{"compound": "AlB2-type MgB2", "space_group": "P6/mmm", "system": "Fe atom occupying a Mg lattice site, 1 of 8 replaced", "method": "DFT-r2SCAN", "remark": "doubtful: it includes the strain energy of another functional's geometry", "energy of substitution [eV]": 0.9}
{"compound": "InGaPAs", "space_group": "R3m", "system": "Sn substituting for P (next to 1 Ga and 3 In), 1 in 8", "method": "DFT (LDA)", "remark": "doubtful: it includes the strain energy of another functional's geometry", "energy of substitution [eV]": 1.8}